HSE12 gives the Zr-Pt-In compound Zr₆PtIn (space group Pm3̄, #200) an isotropic Poisson ratio (VRH) of 0.308, a speed of sound (longitudinal, polycrystalline) of 4.775 km s⁻¹, a polycrystalline transverse sound velocity of 2.513 km s⁻¹ and an elastic-constant Debye temperature T_D of 302.3 K.

DFT-PBEsol gives Mg2AlSi (space group Amm2) an isotropic Poisson ratio (VRH) of 0.320, a speed of sound (longitudinal, polycrystalline) of 6.355 km s⁻¹, a polycrystalline transverse sound velocity of 3.273 km s⁻¹ and an elastic-constant Debye temperature T_D of 403.6 K.

DFT (r2SCAN) gives the Ca-Au-Bi compound Ca₂AuBi (space group Fm3̄m, #225) an isotropic Poisson ratio (VRH) of 0.263, a speed of sound (longitudinal, polycrystalline) of 3.310 km s⁻¹, a polycrystalline transverse sound velocity of 1.877 km s⁻¹ and an elastic-constant Debye temperature T_D of 206.5 K.

DFT-PBEsol predicts that the barium titanium fluoride BaTiF₆ (space group Fm3̄m, #225) has an isotropic Poisson ratio (VRH) of 0.345.

PET-MAD-S 1.6 (machine-learned potential) predicts that SbGa3N2As2 (space group P3m1) has an isotropic Poisson ratio (VRH) of 0.310, a speed of sound (longitudinal, polycrystalline) of 3.809 km s⁻¹, a polycrystalline transverse sound velocity of 1.997 km s⁻¹ and an elastic-constant Debye temperature T_D of 252.9 K.

PET-OMAD-S (machine-learned potential) gives the Sr-Ga-Sn compound SrGaSn₃ (space group I4mm, #107) an isotropic Poisson ratio (VRH) of 0.389, a speed of sound (longitudinal, polycrystalline) of 3.066 km s⁻¹, a polycrystalline transverse sound velocity of 1.309 km s⁻¹ and an elastic-constant Debye temperature T_D of 145.2 K.

DFT-PBEsol gives the Ti-Rh-Pd-Cu compound TiRhPdCu (space group Pmmm, #47) an isotropic Poisson ratio (VRH) of 0.303, a speed of sound (longitudinal, polycrystalline) of 5.850 km s⁻¹, a polycrystalline transverse sound velocity of 3.112 km s⁻¹ and an elastic-constant Debye temperature T_D of 435.1 K.

DFT-PBEsol gives the Cd-Zr-Zn-Sn compound CdZrZnSn (space group Pmmm, #47) an isotropic Poisson ratio (VRH) of 0.276, a speed of sound (longitudinal, polycrystalline) of 4.468 km s⁻¹, a polycrystalline transverse sound velocity of 2.484 km s⁻¹ and an elastic-constant Debye temperature T_D of 307.0 K.